Within r2SCAN+rVV10, the molybdenum disilicide-type WSi2(101)/Sb(0001) interface is found to have an adhesion work (no more than twice the surface energy of the metal) of 0.47 J/m2.